With r2SCAN shifted to the HSE06 gap, we obtain for P3-NaS₂V a calculated onset above band gap of 0.05 eV, an onset of direct absorption at 10 per μm of 1.71 eV, a direct absorption at 589 nm of 17 per μm and an efficiency of an ideal solar cell 0.5 μm thick by direct absorption of 28.2 %.

With r²SCAN, we obtain for LiBiO3 (space group Pccn) a gap slope with pressure of 53.6 meV/GPa, a calculated gap slope with log volume of -5.18 eV, a calculated least direct gap slope with log volume of -5.18 eV and a hydrostatic bulk modulus of 96.7 GPa.

With r²SCAN, we obtain for Mn2Si (space group Pnma) an elastic constant (C44) of 94.1 GPa, an elastic constant (C55) of 42.6 GPa and an elastic constant (C66) of 127 GPa.

Calculations on In₆MgSn₅ (space group Cmmm) with r²SCAN yield a calculated band gap of 0.00 eV.

Calculations on Cl₃NiTl (space group P6₃/mmc) with r2SCAN+U yield a mean Bader charge (Tl) of 0.82 e, a mean Bader charge (Ni) of 1.16 e and a mean Bader charge (Cl) of -0.66 e.

With r²SCAN, we obtain for Au₃La₂Y₂ (space group I2₁3) a states at the Fermi level per eV per atom of its element (La 5d) of 1.28, a states at the Fermi level per eV per atom of its element (La 4f) of 0.16, a states at the Fermi level per eV per atom of its element (Y 4d) of 1.25 and a states at the Fermi level per eV per atom of its element (Au 5d) of 0.081.

Calculations on CuIn₃La₃Rh₂ (space group P6̄2m) with r²SCAN yield a formation energy of -0.71 eV/atom.

Calculations on Au₃Ni₈Zr (space group R3m) with r²SCAN yield a site moments (Zr) of -0.09 μB.

Calculations on IrO₆RuSn (space group P4₂nm) with r²SCAN yield an electron mass (in the ab plane) of 2.7 m_e and an electron mass (along c) of 20 m_e.

With r2SCAN+rVV10, we obtain for ZrSe2 (space group I4/m) a formation energy of -1.48 eV/atom.

Calculations on K₃PmTe₆Y₂ (space group C2/m) with r2SCAN+rVV10 shifted to the HSE06 gap (remark: 4f levels left out) yield a calculated onset above band gap of 0.92 eV, an onset of direct absorption at 10 per μm of 2.93 eV, a direct absorption at 589 nm of 0.00 per μm and an efficiency of an ideal solar cell 0.5 μm thick by direct absorption of 4.2 %.

Calculations on Co₃CrSc₂ (space group P6₃/mmc) with r²SCAN (remark: metallic, and in good metals electrons carry most of the heat) yield a bulk over shear modulus of 3.40, a longitudinal sound speed of 5.03 km/s, a transverse sound speed of 2.31 km/s, a mean sound speed of 2.61 km/s, a Debye temperature of 318 K and a minimum lattice thermal conductivity of 0.90 W/(m K).